Calculated properties

## In3AlGa2P6 [No. 157]
PBE results
energy of formation: -0.3 eV per atom

## In6SbAs5 [No. 156], -2% uniaxial strain parallel to [0001]
PBEsol results
calculated band gap: 0.0 eV